HSE gives a neutral Nb vacancy in NbMoS2Se2 [P-1] (24-atom cell, from the pure elements) (remark: doubtful: it includes the strain energy of another functional's geometry) a formation energy E_f of 5.87 eV.
GGA-PBEsol predicts that phosphorus incorporated on the tellurium sublattice (next to 1 Pd, 2 Pt and 1 Se) in PtPdTe₂Se₂ [No. 7] (1 of 8 replaced) has a lattice constant a of 6.351 angstrom, a lattice constant b of 6.284 angstrom, a unit-cell parameter c of 6.294 angstrom, an average distance from the impurity site to the 4 nearest atoms of 2.444 angstrom and a ΔV/V (per-atom volumes) of -2.169 %.
HSE03 gives carbon incorporated on the boron sublattice (next to 2 B) in Mo₃NiB₃ [No. 63] (1 of 18 replaced) an electronic DOS in a window of about ±0.4 eV centered on the Fermi energy of 0.301 states/eV per atom.
MACE-MPA-0 (machine-learned potential) gives LaCoC₂ [No. 9] a volume of 13.6 Å3/atom.